monoclinic O6 Si2 Ti1 in C2, no. 5, neutral point defect V_O (site 3 of 3), pure-element reservoirs, 36-atom supercell | PBE | defect formation energy: 5.47 eV